DFT results

Task: estimate the DFT-HSE06 result for SrHI (strontium hydride iodide) (space group P4/nmm).
Answer: calculated smallest direct gap 4.46 eV